First-principles data

LiBi₃O₈(010) slab (space group Immm) by r2SCAN+rVV10 → ionization energy 7.87 eV
MgCl₂(110) slab (space group P4₂/mnm) by r2SCAN → ionization energy 8.12 eV